First-principles data

With r²SCAN, we obtain for the Cu_Mo-N_i pair in Mo (molybdenum) (Im-3m, cubic) (108-site supercell, pair separation 2.49 Å, 2 common host neighbors, N coordinated by 5 Mo) a shortest N-Mo distance of 1.92 Å.